Simulation summary

crystal & symmetry & functional & computed energy gap [eV] \\
\hline
copper tin phosphide (Cu₂SnP₂) & P3̄m1, #164 & DFT-LDA & 0.0 \\